DFT results

| Compound | Space group | Theory | Result |
|---|---|---|---|
| Co2FeSi | Fm-3m | PBEsol+DMFT at 600 K with a fixed double counting, paramagnetic | charge gap of the paramagnetic DMFT solution 0.0 eV; maximum root-mean-square z component of the instantaneous local moment in DMFT 2.72 μB; largest long-time local moment (z component, paramagnetic DMFT) 2.51 μB |
| MnCo6Al5 | Cmmm | DFT (r2SCAN) | G 114 GPa; Young's modulus 283 GPa |
| orthorhombic MgV2O5 | Cmcm | G₀W₀@HSE06 | smallest direct QP gap between same-spin bands from one-shot GW on HSE06 4.76 eV; spin splitting of the conduction band edge (HSE06+G0W0) 0.00 eV; E_g (G0W0/HSE06) 4.74 eV; exchange splitting of the valence band maximum from G0W0 on top of HSE06 0.00 eV |
| β-SrCN2 | - | DFT (r2SCAN) | B_0 62 GPa |